Simulation summary

Within r2SCAN meta-GGA, Sc4Ni2Ru (space group R-3m) is found to have a bulk modulus B0 of 97 GPa. Fr2AsOF5 (space group I4mm) was studied in r2SCAN meta-GGA, where its modulus of elasticity in shear equals 5.8 GPa, its Young modulus equals 15.6 GPa, its negative ratio of transverse to axial strain equals 0.35, its crystal density equals 5.33 g/cm³, its bulk modulus −V(∂P/∂V) equals 17.6 GPa and its universal elastic anisotropy (AU) equals 0.03. Na4PaNp3N8 (space group R-3m) was studied in r2SCAN meta-GGA, where its D(EF) equals 0.15 per eV per atom. Within r2SCAN meta-GGA, Y3Ni2Si2 (space group Immm) is found to have a number of 4d electrons per yttrium atom in filled states of 2.0, an yttrium 4d band centre (filled states only, Fermi level at zero) of -2.12 eV, a number of 3d electrons per nickel atom in filled states of 8.9, a nickel 3d band centre (filled states only, Fermi level at zero) of -2.01 eV, a number of 3p electrons per silicon atom in filled states of 3.3 and a silicon 3p band centre (filled states only, Fermi level at zero) of -2.47 eV. Y2PtAg (space group Pmc2_1) was studied in r2SCAN meta-GGA, where its bulk modulus B0 equals 90 GPa. Ag2SnV3S6 (space group P-62m) was studied in r2SCAN meta-GGA (remark: With all its spins parallel, the crystal lies 4.5 meV per spin above this order in r2SCAN, which is far less than in the model. So its spins don't follow the model, and none of these values can be relied on), where its average on-site plus induced spin moment μs per V equals 0.59 μ_B. Within r2SCAN+rVV10, Bi2Cu2InO4S2 (space group I4/mmm) is found to have a Bi 6s contribution to N(EF) in states per eV per Bi atom of 0.025, a Bi 6p contribution to N(EF) in states per eV per Bi atom of 0.018, a Cu 3d contribution to N(EF) in states per eV per Cu atom of 0.51, an In 5s contribution to N(EF) in states per eV per In atom of 0.00, an In 5p contribution to N(EF) in states per eV per In atom of 0.001 and an O 2p contribution to N(EF) in states per eV per O atom of 0.023. Within r2SCAN meta-GGA, CaPtSi3 (space group I4mm) is found to have a calcium electric field gradient (Vzz) of 1.26 ×10²¹ V/m², a Ca-site field-gradient asymmetry parameter of 0.00, an absolute value of the nuclear quadrupole coupling constant of calcium of 1.24 MHz and a frequency of the uppermost Ca NQR line of 0.266 MHz. Within r2SCAN meta-GGA, Rh2GaAl (space group P4/mmm) is found to have a Rh–Al nearest-neighbor distance of 2.58 angstrom and a Rh–Ga nearest-neighbor distance of 2.59 angstrom. C13H13FO4 (space group P2_1) was studied in r2SCAN+rVV10, where its heat of formation equals -0.30 eV/atom. CaZn3F8 (space group Cm) was studied in r2SCAN shifted to the HSE06 gap, where its photon energy hν at the 1 per micron onset of direct absorption equals 7.59 eV, its computed excess of the optical onset over the energy gap equals 1.19 eV, its photon energy hν at the 10 per micron onset of direct absorption equals 8.17 eV, its direct optical absorption coefficient α at λ = 589 nm equals 0.00 per μm and its photovoltaic efficiency limit of a 0.5 μm film from direct optical transitions equals 0.0 %. CsKAuF6 (space group Cm) was studied in r2SCAN meta-GGA, where its electron effective mass m* equals 12.00 m_0. Within r2SCAN meta-GGA, YCuSnS3 (space group P2_1/m) is found to have a slope of Eg versus pressure of -13.0 meV/GPa, a computed slope of Eg versus the natural logarithm of volume of 0.56 eV, a computed slope of the minimum direct gap vs. ln(V/V0) of -1.01 eV and a bulk modulus −V(∂P/∂V) of 43.3 GPa. Ra3Y4O9 (space group R32) was studied in r2SCAN meta-GGA, where its conduction-band effective mass parallel to the ab plane equals 0.54 m_0 and its me* along c equals 0.32 m_0. Within r2SCAN meta-GGA, CeNi2Al5 (space group Immm) is found to have a second-order elastic constant C44 of 59.7 GPa, a second-order elastic constant C55 of 74.2 GPa and a second-order elastic constant C66 of 91.8 GPa. Within r2SCAN meta-GGA, GaMo3S6 (space group Imm2) is found to have an energy offset between the first and second valence bands of 0.00 eV.